First-principles data

A surface Al atom (bonded to 6 Ni and 4 Al, and to Cl of the adsorbate; level with the adsorbate-free surface's top heavy atom) beside reacted SiMeCl3 (split into CH3Cl2Si (on Ni) and Cl (on Al and Ni)) on pristine NiAl (110) facet (surface concentration Γ = 1.08 nm⁻²) was studied in r²SCAN+rVV10 (remark: other products may be lower), where its shortest Al-Ni bond distance equals 2.43 Å, its largest bonded Al–Ni distance equals 2.60 Å, its shortest Al-Al bond distance equals 2.82 Å, its maximum bond distance r_max(Al–Al) equals 2.96 Å and its distance from surface Al to the bonded Cl atom of the adsorbate equals 2.32 Å.